Calculated properties

Q: What does r2SCAN with spin–orbit coupling give for HgAg2SiS4 (space group I-42m) (remark: The undoped crystal's own electrons and holes change the coefficient by 10 μV/K or more up to 10¹⁹ per cm³ at 900 K, and the second set's often at heavier doping and lower temperature too. Those values hang on the gap, and on giving electrons and holes the same relaxation time. r2SCAN usually makes a gap too narrow. HSE06 gives these bands a gap of 1.53 eV)?
A: The Seebeck coefficient Sa of the undoped material at 600 K is -402 uV/K, the Seebeck coefficient Sa of the undoped material at 900 K is -295 uV/K, the undoped c-axis Seebeck coefficient at 600 K is -682 uV/K and the undoped c-axis Seebeck coefficient at 900 K is -430 uV/K.

Task: estimate the r2SCAN+rVV10 result for La2GeI2 (space group R-3m).
Answer: formation energy relative to the convex hull 0.0 meV per atom, cohesion energy 4.58 eV atom⁻¹, calculated density 5.35 g/cc and ΔEf with SOC -1.483 eV atom⁻¹

Q: What does DFT-r2SCAN give for Cu2SiS3 (space group Fdd2) (at 300 K)?
A: The phonon frequency at which cumulative κ_lat reaches 50% of the total is 35 cm^-1 and the phonon frequency at which cumulative κ_lat reaches 90% of the total is 59 cm^-1.

Q: What does HSE06 with spin–orbit coupling give for positive charge carriers (holes) in Ba2TeSe (space group R-3m)?
A: The maximum power factor per unit relaxation time (PF/τ) at 300 K is 5.5 ×10¹⁰ W/(m K² s), the maximum power factor per unit relaxation time (PF/τ) at 600 K is 20 ×10¹⁰ W/(m K² s) and the maximum power factor per unit relaxation time (PF/τ) at 900 K is 36 ×10¹⁰ W/(m K² s).

Task: estimate the PBEsol with spin–orbit coupling result for SnRhTh (space group P-62m).
Answer: electron–phonon coupling constant λ 0.16, relative contribution of the three lowest phonon branches to λ 32 %, Tc 0.00 K, superconducting critical temperature Tc (anisotropic calculation) 0.00 K, renormalized Sommerfeld coefficient γ0(1 + λep) 1.9 mJ/(K² mol of formula units) and N(EF) for both spins 0.23 per eV per atom

Q: What does DFT-r2SCAN give for β-TeO3 (remark: without LO-TO splitting)?
A: The highest-frequency Γ mode without LO–TO splitting is 847 cm^-1.

Task: estimate the DFT-r2SCAN result for AlAgGeO4 (space group I-4).
Answer: phonon contribution to the Helmholtz free energy (T = 50 K) 73 meV per atom, phonon contribution to the Helmholtz free energy (T = 100 K) 70 meV per atom, phonon contribution to the Helmholtz free energy (T = 200 K) 59 meV per atom, phonon contribution to the Helmholtz free energy (T = 298 K) 40 meV per atom, phonon contribution to the Helmholtz free energy (T = 600 K) -53 meV per atom and phonon contribution to the Helmholtz free energy (T = 1000 K) -229 meV per atom

Q: What does DFT-r2SCAN give for CaCd2As2 (space group P-3m1)?
A: The Fröhlich polaron constant α of conduction electrons is 0.271, the stabilisation energy of the electron polaron is 7.0 meV, the m*_pol (electron) is 0.086 m0, the dimensionless Fröhlich hole–phonon coupling constant is 0.500, the polaron binding energy for holes is 13 meV and the hole-polaron mass m_pol is 0.34 m0.

Q: What does DFT-r2SCAN give for CuNa2KO2 (space group I4mm)?
A: The V/N is 16.8 A^3/atom.

Task: estimate the HSE06 with spin–orbit coupling result for conduction electrons in Zn2Sr2O2TeS (space group P3m1).
Answer: Seebeck coefficient at 900 K and a carrier concentration of 1e+18 cm⁻³ -494 uV/K, Seebeck coefficient at 900 K and a carrier concentration of 1e+19 cm⁻³ -299 uV/K and Seebeck coefficient at 900 K and a carrier concentration of 1e+20 cm⁻³ -123 uV/K

Task: estimate the r2SCAN+U result for MoBaSbO6 (space group P312) (T/K = 300).
Answer: lattice thermal conductivity 3.3 W/(m·K), lattice contribution to thermal conductivity in the isotopically pure limit 3.3 W/(m·K), phonon thermal conductivity κph in grains of size 100 nm 2.6 W/(m·K), lattice contribution to the thermal diffusivity 1.6 mm²/s, CV/V 2.02 MJ/(m³ K) and heat-capacity-weighted anharmonic linewidth-to-frequency ratio in percent 2.6

Q: What does DFT-r2SCAN give for Al8Cu4Y (space group I4/mmm)?
A: The mean phonon frequency ⟨ω⟩ for Y atoms is 151 cm^-1, the mean phonon frequency ⟨ω⟩ for Cu atoms is 152 cm^-1 and the mean phonon frequency ⟨ω⟩ for Al atoms is 262 cm^-1.